Simulation summary

| Crystal | Space group | Case | Method | Remark | ΔE$_{sub}$ [eV] |
|---|---|---|---|---|---|
| Yb$_{3}$Cu$_{4}$Si$_{4}$ | C2/m, monoclinic | Al incorporated on the Si sublattice (Al$_\text{Si}$) (6-fold site), 1/12 substitution | DFT (r2SCAN) | - | 0.5 |
| Mn2Ni9Sb | P4/mmm | Pb substituting for Sb, 1 in 4 | DFT (r2SCAN) | doubtful | 1.2 |
| B11 TiAg | P4/nmm, tetragonal | Sn incorporated on the Ag sublattice (Sn$_\text{Ag}$), 1/16 substitution | DFT (PBEsol) | - | -0.3 |
| Zr3AlC2 MAX phase | P63/mmc | Sn substituting for Al, 1 in 6 | SevenNet-l3i5 (machine-learned potential) | - | -0.6 |
| Sr2PbO4-type cadmium stannate | - | P incorporated on the O sublattice (P$_\text{O}$) (5-fold site), 1/16 substitution | hybrid DFT (HSE06) | doubtful: it includes the strain energy of another functional's geometry | 5.1 |
| Ba$_{2}$WO$_{3}$F$_{4}$ | Cc, monoclinic | As incorporated on the O sublattice (As$_\text{O}$) (site 3 of 3), 1/12 substitution | DFT (r2SCAN) | - | 7.3 |
| Ti$_{3}$FeN | Cmcm, orthorhombic | P incorporated on the N sublattice (P$_\text{N}$), 1/6 substitution | DFT (PBEsol) | - | 3.0 |
| Ru$_{2}$B$_{3}$ | P6$_{3}$/mmc, hexagonal | Cr incorporated on the Ru sublattice (Cr$_\text{Ru}$), 1/16 substitution | DFT (r2SCAN) | - | 0.4 |
| SrPdIn4 | P21/m | Ag substituting for Pd, 1 in 4 | hybrid DFT (HSE06) | doubtful | 1.4 |
| 4H-zinc sulfide | P6$_{3}$mc, hexagonal | Pb incorporated on the Zn sublattice (Pb$_\text{Zn}$) (site 1 of 2), 1/16 substitution | DFT (PBEsol) | - | 2.1 |
| W2Mo2S5Te3 | P3m1 | Bi substituting for Te (site 3 of 3), 1 in 9 | r2SCAN+D3(BJ) | - | 1.3 |
| MgCu$_{5}$ | F$\bar{4}$3m, cubic | Pb incorporated on the Mg sublattice (Pb$_\text{Mg}$), 1/4 substitution | hybrid DFT (HSE06) | - | 0.7 |